| Compound | Symmetry | Theory | Largest shear thickness coupling k2 [%] | Largest clamped film e31f [C/m²] | Largest harvesting figure [GPa] |
|---|---|---|---|---|---|
| SnRhMnO₆ | P4₂nm | PBEsol+U | 0.0 | 0.09 | 0.04 |
| CoAlCr4S8 | F-43m | r2SCAN and HSE06 | 0.6 | 0.18 | 0.32 |
| Cr₄FeMgO₈ | Cm | r2SCAN+U and HSE06 | 0.7 | 0.29 | 0.87 |
| La₆Ge₂RuS₁₄ | P3 | r2SCAN meta-GGA | 3.4 | 0.72 | 3.1 |
| MgCdSe2 | Pmc21 | r2SCAN+rVV10 and r2SCAN | 4.4 | 0.38 | 1.9 |
| VBiCa₂O₆ | Cmc2₁ | r2SCAN meta-GGA | 0.9 | 0.49 | 1.8 |
| FeTiTaO6 | P42nm | r2SCAN+U and HSE06 | 0.3 | 0.48 | 0.45 |
| GaSr₃Na₃P₄ | P6₃mc | r2SCAN+rVV10 and r2SCAN | 1.2 | 0.29 | 0.6 |
| HgTl₂SiSe₄ | I-42m | r2SCAN+rVV10 and r2SCAN | 9.8 | 0.74 | 2.4 |
| hafnium pentatelluride | Cm | r2SCAN+rVV10 and r2SCAN | 11.6 | 1.96 | 3.9 |
| cadmium monosulfide | R3m | r2SCAN+rVV10 and r2SCAN | 6.5 | 0.50 | 3.0 |
| CaVSi2O7 | C2 | r2SCAN+U and HSE06 | 10.2 | 1.31 | 11.4 |